DFT-r2SCAN predicts that an In atom (bonded to 6 O; 3.98 Å from the defect) at an O vacancy with two H 4.0 and 5.8 Å away (charge +2; as one H on metal and a hydroxyl; the missing O was bonded to 3 Ga; the metals nearest to the vacant site are Ga at 2.1 Å, Ga at 2.2 Å, Ga at 2.6 Å, Ga at 2.8 Å and Ga at 3.0 Å) in amorphous oxide of In and Ga in the atomic ratio 1:5 (remark: such values missed their lab check, which had only other elements; a learned potential made the glass; includes a lasting rearrangement of the glass; the sign means little, as η is near 1) has a ¹¹⁵In quadrupolar coupling constant C_Q of -163 MHz and a quadrupole asymmetry parameter η of 0.90.
DFT-r2SCAN gives La on Al's site next to interstitial O in alpha-Al2O3 (R-3c) (charge -2, atom: Al with 6 O at 1.77 to 2.31 Å, 3.9 Å from the defect) a ground-state q_Bader(Al) of 2.50 e and a change in Al Bader charge relative to the perfect crystal of -0.01 e.
HSE06 ΔSCF on HSE06+D3(BJ) geometries predicts that a Hf atom (bonded to 5 O at 1.90 to 2.12 Å; 2.2 Å from the defect's centre; 5.2 Å into the amorphous HfO2 from the interface) at an O vacancy (charge +2; 3.1 Å into the amorphous HfO2 from the interface) in a stack of non-crystalline HfO2 on top of a single MoS2 monolayer (remark: atoms' shifts narrowly missed their lab check; one small model of the interface; the frozen core made Hf's shifts 21% too large in test molecules) has a Hf 4f BE shift vs. the same atom without the defect of 0.85 eV.
ωB97M-V//ωB97X-D3(BJ) gives the gas-phase oxidative addition Mo(EtCp)2 + NH3 → MoH(EtCp)2(NH2) an Eckart-barrier tunneling enhancement factor at the highest saddle point of the singlet route at 100 °C of 3.2, an Eckart-barrier tunneling enhancement factor at the highest saddle point of the singlet route at 200 °C of 2, an Eckart-barrier tunneling enhancement factor at the highest saddle point of the singlet route at 300 °C of 1.6 and an Eckart-barrier tunneling enhancement factor at the highest saddle point of the singlet route at 400 °C of 1.4.
rev-vdW-DF2 gives the surface step WBr5* + Si* → WBr4* + SiBr* on the Si-terminated tetragonal WSi2(112) surface carrying 14.5 preadsorbed Si per nm² (1.24 nm² cell) (remark: this method missed its lab check on clean surfaces' barriers; the surface itself rearranges; the search may have missed a lower arrangement of the layer; only an estimate, as no saddle converged) a difference in gas-referenced transition-state energy between the covered and clean surfaces (covered − clean) of 0.81 eV.
DFT-r2SCAN gives Se on P's site at the In core of the 90° Shockley partial in InP (F-43m) (Burgers vector 1/6⟨112⟩, line along ⟨110⟩, glide plane (111), core structure: glide set, with the double-period reconstruction, one defect per 16.7 Å of line) a shortest bond length of Se at the dislocation core in the +1 charge state of 2.69 angstrom, a Löwdin charge on Se at the dislocation core in charge state +1 of -0.20 e, a core-centre distance of the minimum-energy site, charge +1 of 0.6 angstrom and an excess Voronoi volume, in the undecorated dislocation core, of the lowest-energy site for defect charge +1 of 0.6 %.
DFT-r2SCAN gives Ta impurity in iridium monosilicide (Pnma, No. 62) (rich limits set by the pure elements or spontaneous vacancies, ignoring other compounds) (remark: not checked against measurements) an equilibrium Ea for interstitial diffusion from the ground-state site, Ir-rich of 3.95 eV and an equilibrium Ea for interstitial diffusion from the ground-state site, Si-rich of 4.31 eV.
rev-vdW-DF2 predicts that an ordered monolayer of the carboxylic acid C12H25NO2 (R-COOH → RCOO* + ½ H2, R = 11-aminoundecyl) on adsorbate-free Co(0001) surface (3.81 molecules per nm², 1 per cell) (remark: this kind of calculation missed its lab check) has a monolayer thickness (top atom of the uncoated surface to top atom of the molecules, excluding H) of 13.1 angstrom.
HSE06 on r²SCAN geometries gives a Zn atom (bonded to 5 O; 3.78 Å from the defect) at an O vacancy holding one H (charge +1; as H on metal; the missing O was bonded to 1 In and 2 Ga; nearest metals Ga at 1.9 Å, In at 2.1 Å, Ga at 2.4 Å, Zn at 2.8 Å and In at 3.6 Å) in amorphous In-Ga-Zn-O (In:Ga:Zn = 1:2:1) (remark: such values missed their lab check; a learned potential made the glass; the sign means little, as η is near 1) a C_Q (e²qQ/h) of ⁶⁷Zn of -10.4 MHz.
RPBE on r²SCAN geometries predicts that the Sb knock-on in gallium antimonide (F-43m, No. 216) (bonded to 4 Ga, 144-atom cell at 0 K, kicked along [1 0.08 0.09], 55° from pointing at a bonded neighbour, on a line that passes 1.6 Å from the Ga atom 4.8 Å ahead, one trajectory after a recoil of 13.1 eV) (remark: not checked against measurements) has a trajectory's peak potential energy above that of the defect-free crystal of 9.57 eV.
RPBE//r²SCAN+rVV10 predicts that the reaction YCl3(py)* + 3 H* (on O) → Y vacancy holding 3 H + YCl3(py)(g) (py = pyridine) at a top Y atom (originally bonded to 5 O) on bare bixbyite Y2O3(111) (1.94 nm² cell) (remark: not checked against measurements; a state may be metastable) has an etch product desorption energy of 3.75 eV.
r²SCAN+rVV10 gives the reaction Zn(C2H5)2(g) → ZnC2H5* + C2H5* (dissociative adsorption; ZnC2H5 goes to the In rest atom and C2H5 to the In adatom) at an adatom and the nearest rest atom (bare In and bare In) on 2×2 In adatom structure of clean InN(0001) (1.30 nm² cell) (remark: an electron probably moves on adsorption; its electronic state is in doubt; the surface has already gained unpaired spins) a zero-point energy correction to the adsorption energy before reaction of -0.04 eV.